{"formula": "Hf₄CuSi", "sg": "P4/mcc, #124", "case": "Nb incorporated on the Hf sublattice (NbHf), 1 in 16", "xc": "PET-OMat-S (machine-learned potential)", "substitutional energy [eV]": 0.18}
{"formula": "Mg₃Cd₃S₂Te₄", "sg": "P1, #1", "case": "Se incorporated on the Te sublattice (SeTe) (site 3 of 4), 1 in 12", "xc": "DFT (PBEsol)", "substitutional energy [eV]": -0.50}
{"formula": "V3Mo5N8", "sg": "P-3m1", "case": "Cl substituting for N (next to 3 Mo and 3 V), 1 in 16", "xc": "r2SCAN+D3(BJ)-ATM", "substitutional energy [eV]": 2.64}
{"formula": "ZrNbV₄", "sg": "F-43m, #216", "case": "Hf incorporated on the Zr sublattice (Hf_Zr), 1 in 4", "xc": "LAK", "remark": "doubtful: it includes the strain energy of another functional's geometry", "substitutional energy [eV]": -0.20}
{"formula": "strontium orthostannate", "sg": "P4₂/ncm, #138", "case": "S incorporated on the O sublattice (SO) (site 1 of 3), 1 in 16", "xc": "SOGGA11", "substitutional energy [eV]": 2.59}
{"formula": "ZrSi2", "sg": "C2/c", "case": "In substituting for Zr, 1 in 10", "xc": "OFR2", "remark": "doubtful: it includes the strain energy of another functional's geometry", "substitutional energy [eV]": 4.91}
{"formula": "MgCu4In", "sg": "F-43m", "case": "Zn substituting for In, 1 in 4", "xc": "hybrid DFT (HSE06)", "substitutional energy [eV]": 0.41}
{"formula": "MgZrRh", "sg": "P4/nmm, #129", "case": "Pb incorporated on the Mg sublattice (PbMg), 1 in 18", "xc": "hybrid DFT (HSE06)", "substitutional energy [eV]": 0.32}